DFT results

When Co2Pd7Te6 (C2) is calculated with r²SCAN, the largest atomic moment is 1.64 μB and the lead of parallel spins over the best other order is -16 meV per magnetic atom. We ran r2SCAN+U on Mn2GeO5 (C2/c) and found that its largest atomic moment is 3.34 μB, its magnetisation is 0.00 T and its lead of parallel spins over the best other order is -30 meV per magnetic atom. When Ni2GaAlS5 (Pmma) is calculated with r2SCAN+rVV10, the largest atomic moment is 1.33 μB, the magnetisation is 0.00 T and the lead of parallel spins over the best other order is -158 meV per magnetic atom. We ran r²SCAN on ThCr2Si2-type BaCo2As2 (I4/mmm) and found that its largest atomic moment is 1.12 μB, its magnetisation is 0.00 T, its size of the spin polarisation at Fermi level is 0.00 % and its lead of parallel spins over the best other order is -8 meV per magnetic atom.